Formula & Space group & System & Theory & Remark & Result \\
\hline
layered hexagonal ZnO co-doped with 8.33 cat% Na and 8.33 cat% In, held flat & - & zero stress, one Zn$_{40}$Na$_{4}$In$_{4}$O$_{48}$ special quasirandom structure (SQS) & r2SCAN+rVV10 & not checked against measurements & a 3.471 angstrom; c-axis length 4.466 angstrom \\
the reaction Al(dmap)(CH3)2* → Al(dmap)(CH3)* + CH3* on Al-terminated θ-CuAl2(001) precovered with 3.3 dmap per nm² & - & 1.83 nm² cell, dmap: 1-dimethylamino-2-propoxide & r2SCAN+rVV10//rev-vdW-DF2 & the same calculation in rev-vdW-DF2 missed its lab check on clean surfaces' barriers; the surface itself rearranges; the layer rearranges into a higher form than its reference, and a lower one may exist & activation barrier relative to the adsorbed reactant 2.03 eV; reverse activation energy relative to the separately adsorbed products 0.82 eV; transition-state energy relative to the gas-phase reactant 1.41 eV \\
S substituted for one N atom 2.4 Å below the N-terminated ε-TaN(10$\bar{1}$1) surface & - & - & BEEF-vdW on rescaled rev-vdW-DF2 geometries & the same calculation in rev-vdW-DF2 missed its lab check on pure metals & substitution energy (S taken from gaseous H2S minus H2, N returned to gaseous NH3 minus 3/2 H2) 2.56 eV; segregation energy E$_{seg}$ with respect to the same type of site at a depth of 4.8 Å (negative if this site is favoured) -0.15 eV \\
AlN & - & Al-site Sc adjacent to N-site S (Sc$_\text{Al}$–S$_\text{N}$), charge 0, spin 1/2, about Cs symmetry, nucleus: Al with 4 N at 1.84 to 1.91 Å, 3.1 Å from the atom with the most spin, mean of 2 alike & PBEsol on HSE06 geometries & the isotropic part lacks core polarization & a$_{iso}$(²⁷Al) 4.71 MHz; axial part b of the aluminum-27 hyperfine interaction (A∥ = A$_{iso}$ + 2b) 2.28 MHz \\
BN & F-43m & interstitial B, net spin 0 μB at charge +3 and 1 μB at charge +2 & HISS & one charge is never the lowest (negative U); from an extrapolated curve; such values missed their lab check & lattice relaxation energy in charge state +2, starting from the relaxed structure of charge state +3 2.96 eV \\
CH$_{3}$ on Si-terminated CoSi$_{2}$(111) with 6.3 preadsorbed CH$_{2}$CHCH$_{2}$ per nm² & - & A = 1.12 nm² & rev-vdW-DF2 & this method missed its lab check on clean surfaces; the surface itself rearranges; the search may have missed a lower arrangement of the layer & ΔE$_{ads}$ (negative for stable adsorption) -1.92 eV; change in adsorption energy relative to the clean surface (positive = weaker binding) 0.43 eV \\
GaAl3P4 & P-43m & interstitial Co, an ordered alloy & DD-RSH-CAM & - & d$_{min}$(Co–P), q = +2 2.40 angstrom; d$_{min}$(Co–Al), q = +1 2.49 angstrom \\
OH/H-terminated Ge(100)-(2×1) (one of each per dimer, all OH on the same side of the dimer row) & - & N atom (in C6H18N3Ti; bonded to 2 C and Ti; accepting an H bond from O; one of 3 alike) of the adsorbed product of the step O-H* + Ti(NMe2)4 → O-Ti(NMe2)3* + HNMe2, 0.78 nm⁻² coverage & r2SCAN on r2SCAN+rVV10 geometries & the product may have lower forms & Bader atomic charge q(N) in the electronic ground state -1.27 e; net Bader charge of the core-ionized nitrogen atom, core-hole charge included -1.20 e; adsorbate Bader electron gain in the core-hole state (overstates charge transfer) 0.18; spread of the N 1s initial-state shifts across like atoms (highest minus lowest) 0.06 eV \\
MgSiO$_{3}$ with an amorphous structure & - & one triplet O2 molecule, lowest-energy site in one cell, centered 2.73 Å from the nearest atom of the pristine glass, shortest contact O–Mg 2.68 Å & rev-vdW-DF2 on r2SCAN+rVV10 geometries & not checked against measurements; a learned potential made the glass; the search can miss sites where the gas takes an electron or reacts & gas insertion energy E$_{ins}$ (w.r.t. the free gas, negative for binding) -0.19 eV \\
indium zinc oxide (amorphous, 2 In per 1 Zn) & - & O atom (bonded to 2 In and 1 Zn; 3.04 Å from the defect) at an O vacancy holding two H (charge +2; as one H on metal and a hydroxyl; the missing O was bonded to 2 In and 2 Zn; nearest metals Zn at 2.2 Å, In at 2.2 Å, Zn at 2.3 Å, In at 2.6 Å and In at 2.9 Å) & HSE06 on r2SCAN geometries & such values missed their lab check; a learned potential made the glass; includes a lasting rearrangement of the glass & C_Q(¹⁷O) 5.65 MHz \\
sphalerite-type ZnO with Y occupying 8.33% of the cation sublattice and compensating vacancies occupying 4.17% of it & - & zero stress, one Zn$_{42}$Y$_{4}$O$_{48}$ special quasirandom structure (SQS) & LDA & not checked against measurements & relative energy with respect to the wurtzite phase 4.2 meV per formula unit \\
galena (PbS) & Fm-3m & Ag on Pb's site & r2SCAN+rVV10 with HSE06 band edges & this method missed its lab check & highest thermodynamically stable charge state 0.00 e; lower end of the stable charge-state range -1 e \\
wurtzite-structure GaN containing 16.7 at.% zinc and 16.7 at.% tin relative to total cations & - & cell relaxed to zero stress, single Ga$_{32}$Zn$_{8}$Sn$_{8}$N$_{48}$ SQS, all units switched together via the layered hexagonal phase & r2SCAN+rVV10 & - & V$_{TS}$ per cation 23.54 Å3; c/a (TS) 1.420; theoretical bandgap energy (at the transition state) 0.68 eV \\
amorphous phase of In-Ga-Zn-O with 1:3:2 cation stoichiometry & - & In atom (neighbours O at 2.10, 2.19, 2.20 and 2.51 Å; nearest metal Zn at 2.97 Å; 2.39 Å from the defect) with the most spin in its sphere at an O vacancy holding one H (charge 0; as H on metal; the missing O was bonded to 1 In and 2 Ga; nearest metals Ga at 1.8 Å, Ga at 2.0 Å, In at 2.4 Å, Zn at 3.3 Å and In at 3.6 Å) & LAK on r2SCAN geometries & not checked against measurements; a learned potential made the glass; the isotropic part lacks core polarization; this form is never the stable one in HSE06 & a$_{iso}$(¹¹⁵In) 6766 MHz; principal hyperfine parameter A$_{ii}$ of ¹¹⁵In (smallest in magnitude) 6675 MHz; ¹¹⁵In hyperfine coupling tensor principal component (intermediate in magnitude) 6686 MHz; principal value of A(¹¹⁵In) with the largest magnitude 6937 MHz \\
amorphous In-Ga-Zn oxide (In:Ga:Zn = 1:4:1) & - & O atom (bonded to 3 Ga; 3.16 Å from the defect) at an O vacancy holding two H (charge +2; as one H on metal and a hydroxyl; the missing O was bonded to 1 In, 1 Ga and 1 Zn; nearest metals Ga at 2.0 Å, In at 2.2 Å, Zn at 2.2 Å, Ga at 3.2 Å and Ga at 3.8 Å) & r2SCAN & not checked against measurements; a learned potential made the glass; without the cell's charged background, about 0.2 eV higher per unit of positive charge; with the core hole its sign may differ & O 1s BE shift (initial state only) vs. mean O BE of the defect-free film 0.07 eV; initial-state O 1s core-level shift (CLS) from the same atom's binding energy in the pristine structure 0.08 eV \\
HfO2 & Pca21 & La on Hf's site next to Mg on Hf's site, charge 0, spin 1/2, about C1 symmetry, nucleus: Hf with 7 O at 2.05 to 2.22 Å, 2.17 Å from the atom with the most spin & DD-PBE0 on HSE06 geometries & the electron may be partly the host's own & site spin magnetisation (Voronoi-cell integration) -0.013 electrons \\